Computed values

When one He atom in CaMgSi2O6 (amorphous) is calculated with rev-vdW-DF2 on r2SCAN+rVV10 geometries (remark: not checked against measurements; a learned potential made the glass), the median lowest-site insertion energy E_ins (5 cells, free-gas reference, negative = bound) is 0.07 eV.
We ran rev-vdW-DF2 on r2SCAN+rVV10 geometries on one He atom in In2O3 (amorphous) (remark: not checked against measurements; a learned potential made the glass) and found that its median lowest-site insertion energy E_ins (5 cells, free-gas reference, negative = bound) is 0.51 eV.
We ran rev-vdW-DF2 on r2SCAN+rVV10 geometries on one NH3 molecule in BSG oxide with a 4:15 B-to-Si atomic ratio (simulation cell Si30B8O72) (remark: not checked against measurements; the glass is a bond-switching model) and found that its median lowest-site insertion energy E_ins (5 cells, free-gas reference, negative = bound) is -1.02 eV.
We ran PBE0-D3(BJ) on r2SCAN+rVV10 geometries on one N2 molecule in Y2Si2O7 (amorphous) (remark: not checked against measurements; a learned potential made the glass) and found that its median lowest-site insertion energy E_ins (5 cells, free-gas reference, negative = bound) is 0.39 eV.
We ran PBE0-D3(BJ) on r2SCAN+rVV10 geometries on one N2 molecule in TiSi2O6 (amorphous) (remark: not checked against measurements; a learned potential made the glass) and found that its median lowest-site insertion energy E_ins (5 cells, free-gas reference, negative = bound) is -0.28 eV.
We ran PBE0-D3(BJ) on r2SCAN+rVV10 geometries on one triplet O2 molecule in HfAl2O5 (amorphous) (remark: not checked against measurements; a learned potential made the glass; the search can miss sites where the gas takes an electron or reacts; in some cells the gas is partly an ion, which semilocal DFT favours, or some of the gas's spin passes to the glass) and found that its median lowest-site insertion energy E_ins (5 cells, free-gas reference, negative = bound) is 1.04 eV.